alpha-quartz SiO$_{2}$, Sn incorporated on the Si sublattice complexed with C incorporated on the O sublattice, ground-state structure at each charge state q / r²SCAN (remark: the spin is unsure; not checked against measurements) / relaxation volume of the defect with charge 0 23.4 Å^3 / dE_f/dε for biaxial strain in the (001) plane, tension positive, q = 0 -88 meV/% / dE_f/dε for uniaxial stress ∥ [100] (ε > 0 in tension, q = 0, min. over orientations) -79 meV/% / dE_f/dε for uniaxial stress ∥ [100] (ε > 0 in tension, q = 0, max. over orientations) -3 meV/%